Simulation summary

crystal; space group; functional; average volume per atom [Å³/atom]
CaAg₂In; Fm3̄m; PET-OMAD-S (machine-learned potential); 20.7
MgNi4Ga3; R-3m; r²SCAN; 12.3
VInGa₃; R3̄m; MACE-MPA-0 (machine-learned potential); 20.6
ScRu4Sn6; I-42m; GGA-PBEsol; 20.4
Pb2Sn2STe3; C2/m; GGA-PBEsol; 30.2
CuAu5Sn4; I4; r²SCAN; 20.8
ordered Li₂RhAl₀.₇₅Ga₀.₂₅; P4̄3m; SCAN+rVV10; 12.9
Zr₂TiVN₄; R3m; PET-OMAD-S (machine-learned potential); 10.3